[HSE06 + Boltzmann transport with a constant mean free path] ZrCo3B2 in R-3m, r2SCAN structure (remark: the same calculation in r2SCAN missed its lab check; so anisotropic that a polycrystal's value can lie far from the mean): single-band carrier concentration at 295 K from the absolute value of the mean R_H = 3.18 ×10²² cm⁻³, Hall mobility per nm of mean free path at 295 K = 1.12 cm²/Vs
[PBEsol + Boltzmann transport with a constant mean free path] CrB-type AlZr, relaxed using the r2SCAN functional, a the shortest axis and b the longest (remark: the same calculation in r2SCAN missed its lab check; so anisotropic that a polycrystal's value can lie far from the mean): single-band carrier concentration at 295 K from the absolute value of the mean R_H = 1.26 ×10²² cm⁻³, Hall mobility per nm of mean free path at 295 K = 3.79 cm²/Vs
[r²SCAN + Boltzmann transport with a constant mean free path] orthorhombic In2PtSr in Cmcm, relaxed using the r2SCAN functional, a the shortest axis and b the longest (remark: this method missed its lab check): single-band carrier concentration at 295 K from the absolute value of the mean R_H = 3.17 ×10²² cm⁻³, Hall mobility per nm of mean free path at 295 K = 1.05 cm²/Vs
[LAK + Boltzmann transport with a constant mean free path] triclinic iridium ditelluride, crystal structure from r²SCAN, cell edges a, b, c in order of increasing length (remark: the same calculation in r2SCAN missed its lab check; without dispersion, so weakly bound layers or chains may lie too far apart; the mean Hall coefficient's sign depends on the scattering that is assumed; so anisotropic that a polycrystal's value can lie far from the mean): single-band carrier concentration at 295 K from the absolute value of the mean R_H = 1.96 ×10²² cm⁻³, Hall mobility per nm of mean free path at 295 K = 1.09 cm²/Vs